DFT results

With r2SCAN, we obtain for orthorhombic Mn1 Si1 Zr1 (Pnma, #62) a V/N of 16.2 Å^3/atom. With r2SCAN, we obtain for orthorhombic Gd1 Ru2 Si1 (131) (Cmcm, #63) a surface energy σ of 1.87 J m-2.